Simulation summary

r²SCAN predicts that Gd₃W₂B₁₀ (P2/m) has a ρ_calc of 9.39 g/cc, a cohesive energy (E_coh) of 6.51 eV/atom and a total DOS at the Fermi energy of 0.20 per eV per atom.
r²SCAN gives BaHg2Bi2 (P4/nmm) a ρ_calc of 9.47 g/cc, an energy relative to competing phases of 80 meV/atom, a cohesive energy (E_coh) of 1.91 eV/atom and a total DOS at the Fermi energy of 0.43 per eV per atom.
r²SCAN predicts that LaEuO₂I₂ (P4mm) has a ρ_calc of 5.96 g/cc, an energy relative to competing phases of 13 meV/atom, a cohesive energy (E_coh) of 5.15 eV/atom and a total DOS at the Fermi energy of 0.55 per eV per atom.
r2SCAN+U predicts that NaGaV₂Cl₆ (P312) has a ρ_calc of 2.83 g/cc.